DFT results

* SnF4(001), reaction SnH3* + F* + H2(g) → SnH4* + HF(g) at a top Sn atom (originally bonded to 6 F), 1.65 nm² cell: rev-vdW-DF2//r²SCAN+rVV10 (remark: not checked against measurements; a state may be metastable) reaction energy for uptake of the ligand 0.97 eV
* adsorbate-free m-ZrO₂(1̄11), reaction Zr(tfac)* + Htfac(g) → Zr(tfac)2* + H* (on O) (tfac = trifluoroacetylacetonate) at a top Zr atom (originally bonded to 6 O), 1.33 nm^2 surface supercell: RPBE//r²SCAN+rVV10 (remark: not checked against measurements; a state may be metastable) reaction energy for uptake of the ligand -0.19 eV
* HfF₄ (1̄11), reaction HfH3* + F* + SiH4(g) → HfH4* + SiH3F(g) at a top Hf atom (originally bonded to 6 F), 1.78 nm^2 surface supercell: HSE06-D3(BJ)//r²SCAN+rVV10 (remark: not checked against measurements) reaction energy for uptake of the ligand 0.95 eV